Task: estimate the optB88-vdW//rev-vdW-DF2 result for the conversion of adsorbed HCOOH to adsorbed COOH plus adsorbed hydrogen on Ru(0001) covered beforehand by 0.6 p-cymene per nm² (1.59 nm² cell, cymene: p-cymene) (remark: not checked against measurements).
Answer: reaction energy (each species adsorbed separately) -0.77 eV

Q: What does r²SCAN give for O_As–Hᵢ in aluminum arsenide (in the q = +2 charge state)?
A: The Bader charge of As (mean over 2 atoms 4.0 Å from the defect's centre) is -1.99 e, the Bader charge of Al (one atom 4.0 Å from the defect's centre, the lower in value of 2 sorts there) is 1.90 e, the Bader charge of Al (mean over 2 atoms 4.0 Å from the defect's centre, the higher in value of 2 sorts there) is 2.00 e, the Bader charge of As (mean over 2 atoms 4.4 Å from the defect's centre) is -1.99 e and the Bader charge of As (one atom 5.0 Å from the defect's centre) is -1.99 e.